{"formula": "Ti-doped GaN (P63mc, 6.25% of Ga sites substituted, 2.7×10²¹ cm⁻³)", "case": "neutral-dopant supercell, cell held at the pristine r2SCAN lattice, mirror-only site symmetry, spin-orbit coupling omitted", "xc": "TASK on r2SCAN geometries", "remark": "not checked against measurements; another form is close in energy, and other methods may prefer it; dopant states pin the Fermi level, so the carrier count is an estimate", "mean energy of the minority-spin Ti d level in the conduction band relative to the VBM [eV]": 5.49, "lower edge of the minority-spin Ti d resonance in the conduction band relative to the valence band maximum [eV]": 4.64, "highest energy of the minority-spin Ti d-like states in the conduction band above the top of the valence band [eV]": 7.04, "occupancy of the minority-spin Ti d level in the conduction band [%]": 0.0, "Ti character of the minority-spin Ti d resonance in the conduction band [%]": 61}